YNiIn (P-62m), +3% biaxial strain in the (10-10) plane by OFR2 → calculated electronic band gap 0.00 eV
Pd3Cu3Au2 (Cmmm), +2% biaxial strain in the (001) plane by DFT (r2SCAN) → mean atomic volume 14.5 Å^3/atom
AgCd (Pm-3m) by DFT (r2SCAN) → lattice parameter along the a axis 3.350 Å, crystallographic density D_x 9.733 g cm⁻³, mean distance to the closest neighbouring atom 2.901 Å, distance from cadmium to the closest atom in its first coordination shell 2.901 Å, distance from cadmium to the furthest atom in its first coordination sphere 2.901 Å [experiment: a = 3.332 Å (cP2, 293 K)]
N2O (Pnma, No. 62), at 8 gigapascals by rev-vdW-DF2 → mean atomic volume 10.8 Å^3/atom
As2CaZn2 (P4/nmm, No. 129) by vdW-DF3-opt2 (remark: doubtful) → electronic DOS in a window of about ±0.2 eV centered on the Fermi energy 0.264 states/eV per atom
LaO6Sc2Ti (R3, No. 146) by r2SCAN+rVV10 (remark: doubtful: it includes the strain energy of another functional's geometry) → ΔE_f -3.64 eV per atom
AgBiSb2Te4 (Cmmm, No. 65) by hybrid DFT (HSE06) → calculated electronic band gap 0.00 eV
ordered WS0.75Se1.25 (Pm, No. 6), +1.6% isotropic strain within the (001) plane by MS2 → orientationally averaged effective hole mass (harmonic average) 0.720 m_0